DFT results

r2SCAN shifted to the HSE06 gap with spin–orbit coupling run on Pb(PF6)F (P-1) finished: direct absorption onset at α = 1 μm⁻¹ = 6.70 eV, calculated absorption threshold measured from the band-gap energy = 0.09 eV, direct absorption onset at α = 10 μm⁻¹ = 6.70 eV, direct absorption coefficient at 589 nm = 0.00 per μm, ideal PCE at 0.5 μm absorber thickness (direct transitions only) = 0.0 %
r2SCAN shifted to the HSE06 gap run on AgCuP2O6 (C2/c) finished: direct absorption onset at α = 1 μm⁻¹ = 3.71 eV, calculated absorption threshold measured from the band-gap energy = 0.39 eV, direct absorption onset at α = 10 μm⁻¹ = 6.75 eV, direct absorption coefficient at 589 nm = 0.00 per μm, ideal PCE at 0.5 μm absorber thickness (direct transitions only) = 0.8 %